First-principles data

crystal	space group	functional	shear modulus (Hill average) [GPa]	Young's modulus (Hill average) [GPa]	highest zone-centre vibration of the computed cell [cm⁻¹]	Poisson's ratio (Hill average)	longitudinal speed of sound in a polycrystal [km/s]	transverse speed of sound in a polycrystal [km/s]
ordered ScAl0.25Ga0.75	Cm	PET-OMat-S (machine-learned potential)	30.89	79.90	328.8	0.293	4.955	2.679